Calculated properties

- ordered Rb0.5Li1.5S in C2/m: TPSSh theoretical electronic band gap 4.10 eV
- KTlIn2ICl3 in Pm: GGA-PBEsol electron band mass 0.65 m₀